PtFe2 [P-3m1, trigonal] was studied in PBEsol (remark: doubtful: it includes the strain energy of another functional's geometry), where its formation energy per atom equals 0.04 eV atom⁻¹.

SnPtSe4 [P-3m1] (-1.5% biaxial strain in the (0001) plane) was studied in LDA, where its mean density of states in a window of roughly ±0.2 eV centred on EF equals 0.150 states/eV per atom.